We ran r2SCAN+rVV10 on the Ag interstitial (Ag_i) in Cd3GeSe5 (C222_1) and found that its Ag–host binding energy for a single guest atom is -0.67 eV, its relaxation volume Ω_rel of an interstitial silver atom is 24.9 Å^3 and its Ag-induced change in net cell magnetic moment (one atom added) is 0.00 μB.